We ran r2SCAN+D3(BJ) on Pt3S4Te2 (C2/m) and found that its avg. distance from Te to its 3 NNs is 2.643 Å.
We ran DFT (PBEsol) on CaZnO2 (Cmcm) and found that its cell volume per atom is 12.2 Å³ per atom.